Simulation summary

Hf$_2$S$_4$Se$_2$Zr in P3m1 by MACE-MPA-0+D3(BJ) (machine-learned potential) -> bulk modulus 40 GPa
AsIn$_6$PS$_4$ in C2/m by PET-MAD-S 1.6 (machine-learned potential) -> bulk modulus 61 GPa
As$_2$CsPb$_2$Rb in C2/m by HSE06 -> bulk modulus 24 GPa
Au$_2$I$_6$Ra in I4/mmm by PET-MAD-S 1.6 (machine-learned potential) -> bulk modulus 27 GPa
MgPb$_2$S$_3$ in Immm by PET-OMat-S (machine-learned potential) -> bulk modulus 55 GPa
Nb2In in I4/mmm by PBEsol -> bulk modulus 145 GPa
SrRhGa3 in I4mm by PBEsol -> bulk modulus 74 GPa
Al$_2$O$_6$PbZr in P-3m1 by MACE-MPA-0 (machine-learned potential) -> bulk modulus 135 GPa
BiCo$_2$K$_3$O$_6$ in C2/m by SevenNet-l3i5 (machine-learned potential) (remark: not the ground state) -> bulk modulus 81 GPa
BaRhAl4Si2 in P4/mmm by PET-OMat-S (machine-learned potential) -> bulk modulus 83 GPa
Ba$_2$CdF$_2$Te$_2$ in P-4m2 by PBE0 -> bulk modulus 41 GPa
AlAsInP in R3m by PET-OMAD-S (machine-learned potential) -> bulk modulus 65 GPa
S$_3$Sb$_2$Se in Cm by PET-MAD-S 1.6+D3(BJ) (machine-learned potential) -> bulk modulus 26 GPa
AuHfTa in P4/nmm by MACE-MPA-0 (machine-learned potential) -> bulk modulus 170 GPa
Al$_3$As$_4$Cd$_4$GaO$_4$ in P1 by PBEsol -> bulk modulus 77 GPa
Cu$_2$VW in Cmmm by HSE06 -> bulk modulus 205 GPa